Cu₈Sn [I4/mmm, no. 139] by r2SCAN meta-GGA -> reflectance (450 nm) 52 %, reflectance (550 nm) 63 %, reflectance (633 nm) 81 %, reflectance (650 nm) 85 %